Compound  Space group  Functional  Result
Ti3Pd2Al  Cmmm  r²SCAN  quadrupole coupling size (Al) 5.93 MHz; highest NQR line (Al) 1.78 MHz
ZrNi6Al  P4/mmm  r²SCAN  shear modulus 88.8 GPa; Young's modulus 231 GPa; Poisson ratio 0.30; density 8.23 g/cm³; hydrostatic bulk modulus 195 GPa; universal anisotropy index 0.82
MoPd2Au  P4/mmm  r²SCAN  colour CIELAB (L*) 80; colour CIELAB (a*) -1; colour CIELAB (b*) -3; colour CIELAB (C*) 3
Sc2Pd3Si  P63/mmc  r²SCAN  field gradient Vzz (Sc) -0.98 ×10²¹ V/m²; field gradient's asymmetry (Sc) 0.00; quadrupole coupling size (Sc) 5.19 MHz; highest NQR line (Sc) 1.11 MHz; field gradient Vzz (Pd) -6.65 ×10²¹ V/m²; field gradient's asymmetry (Pd) 0.21
Cr2MnGaN  Pmm2  r²SCAN  mean Bader basin volume (Cr) 11.5 Å³; mean Bader basin volume (Mn) 11.5 Å³; mean Bader basin volume (Ga) 18.5 Å³; mean Bader basin volume (N) 9.7 Å³
CsAg2SnCl8  P-1  r2SCAN+rVV10  volume 28 Å³/atom
FeNi2Pt  I-4m2  r²SCAN  volume 12 Å³/atom
Mn7PtN2  P4/mmm  r²SCAN  states at the Fermi level per eV per atom of its element (Mn 3d) 0.53; states at the Fermi level per eV per atom of its element (Pt 5d) 0.33; states at the Fermi level per eV per atom of its element (N 2p) 0.061
MnIn2IO8  Cmmm  r²SCAN  electron mass (along c) 0.35 m_e; electron mass (along a) 0.36 m_e; electron mass (along b) 0.46 m_e
La4Ni3Pb4  R3  r²SCAN  energy of formation -0.4 eV/atom
Ca2Pt2Zn15  R-3m  r²SCAN  nearest neighbours (Zn–Zn) 2.54 Å; nearest neighbours (Pt–Zn) 2.68 Å; nearest neighbours (Ca–Pt) 2.96 Å
manganese tetrathiomolybdate  P-6m2  r2SCAN+rVV10  electron density of states mass 3.9 m_e; effective density of conduction states at 300 K 1.9e+20 per cm³; distance to the next conduction band of its spin 0.00 eV; hole mass 0.72 m_e; hole density of states mass 0.74 m_e; effective density of valence states at 300 K 1.6e+19 per cm³